DFT results

r2SCAN+rVV10 predicts that H2S adsorbed on an amorphous SiO2 surface with 2.1 –OTMS and 2.1 OH per nm² (0.69 intact molecules per nm²) (remark: one small patch, and a learned potential made the glass; the surface is metastable, as it has a lower form) has a closest H···O hydrogen-bonding contact, adsorbate S-H as donor of 2.22 Å and a largest change in S–H bond distance upon adsorption of 0.006 Å.
r2SCAN+rVV10 gives HNO3 adsorbed on hydroxylated α-Al2O3(0001) with 15.3 × 10¹⁴ bridging OH per cm² (0.73 intact molecules per nm²) a shortest O-H···O hydrogen bond length, from the adsorbate's H to the acceptor of 1.30 Å, a largest change in O–H bond distance upon adsorption of 0.159 Å and a largest change in N–O bond distance upon adsorption of -0.086 Å.